Task: estimate the r2SCAN meta-GGA result for KSrCO3F (P-6m2, #187) (-3% biaxial strain in the (0001) plane).
Answer: E_strain 14.08 meV atom⁻¹ and average in-plane normal stress (+ tensile, − compressive) -4.643 GPa